Within rVV10, PtNb2Te6 (C2/m) is found to have an atomic volume of 28.3 Å3/atom.

Mo$_{3}$WS$_{4}$Se$_{4}$ (Pm, No. 6) was studied in r2SCAN+D3(BJ), where its atomic volume equals 19.2 Å3/atom.